| crystal | symmetry | case | method | result |
|---|---|---|---|---|
| Ag2BeSiS4 | C2 | C2 order | DFT (PBEsol) | volume per atom 18.8 Å³/atom |
| C2H12Ga2N2 | P21/c | at 4 GPa | HSE06+D3(BJ) | calculated direct gap E_g,dir 5.801 eV; orientationally averaged effective hole mass (harmonic average) 1.563 m0 |